Crystal  Symmetry  System  Functional  Remark  Result
CdIn2SnO6  No. 146  -  GGA-PBEsol  without LO-TO splitting  ω_max(Γ) 597 cm⁻¹
Pb4Si3C  No. 156  -  r²SCAN  without LO-TO splitting  ω_max(Γ) 470 cm⁻¹
SrAlSi  No. 109  -  GGA-PBEsol  doubtful  ρ0λ along c 20.69 10⁻¹⁶ Ω m²
Al4NP2As  No. 25  +1% uniaxial deformation along [001]  GGA-PBEsol  -  lowest optical-branch frequency at the BZ center (negative for an imaginary mode) 88.13 cm⁻¹
Ir5Cu  No. 123  -  r²SCAN  -  DOS within ~0.2 eV of EF 0.896 states/eV per atom; orientationally averaged unscreened plasma frequency 7.460 eV; Drude ħω_p (ab-plane component) 7.918 eV; bare c-axis plasma frequency ωp,c 6.447 eV; ρ0λ averaged over transport directions 5.460 10⁻¹⁶ Ω m²; ρ0λ within the basal plane 4.962 10⁻¹⁶ Ω m²
Sr3AsBi  No. 59  -  SevenNet-0 (machine-learned potential)  -  lowest optical-branch frequency at the BZ center (negative for an imaginary mode) 25.84 cm⁻¹
NaLi3Sr2Se4  Cm  -  GGA-PBEsol  -  lowest optical-branch frequency at the BZ center (negative for an imaginary mode) 71.04 cm⁻¹; mean high-frequency relative permittivity 4.791; static refractive index n(0) averaged over directions 2.189
Ruddlesden-Popper strontium orthotitanate  No. 139  +3% shear deformation between [100] and [001]  HISS  -  computed Eg^dir 4.396 eV
Zr3Ag2PdAl3  P-62m  -  GGA-PBEsol  -  lowest optical-branch frequency at the BZ center (negative for an imaginary mode) 114.1 cm⁻¹; ab-plane electron-phonon resistivity at 300 K 95.80 μΩ·cm; c-axis electron-phonon resistivity at 300 K 35.92 μΩ·cm; electron-phonon coupling constant λ 0.269; mean free path of electrons at 300 K 4.660 nm
ordered Sc0.5In0.5N  No. 115  -  r²SCAN  -  lattice constant a 3.515 Å; cell parameter along the c axis 4.881 Å; mass density 5.172 g/cm³; mean nearest-neighbour (NN) spacing 2.123 Å; distance from nitrogen to the closest atom in its first coordination shell 2.106 Å; first-shell N bond distance (max.) 2.174 Å
Zn4SeTe3  P4/mmm  -  HSE  without LO-TO splitting  ω_max(Γ) 147 cm⁻¹
K2PtS2  No. 71  under biaxial strain of +2% in the (010) plane  r²SCAN  without LO-TO splitting  ω_max(Γ) 347 cm⁻¹
YNb3Al8  No. 160  -  r²SCAN  -  ab-plane electron-phonon resistivity at 300 K 56.51 μΩ·cm; c-axis electron-phonon resistivity at 300 K 75.53 μΩ·cm; electron-phonon coupling constant λ 0.492; mean free path of electrons at 300 K 4.430 nm
LuZnGa3  No. 107  same cell size and shape as LaZnGa3  HSE  -  computed band gap 0.00 eV
AuGaTe2  I-42d  -  GGA-PBEsol  -  enthalpy of formation -0.18 eV/atom
Pb5SnSe3Te3  No. 156  -  revTPSS  doubtful  effective mass of electrons 0.13 m_0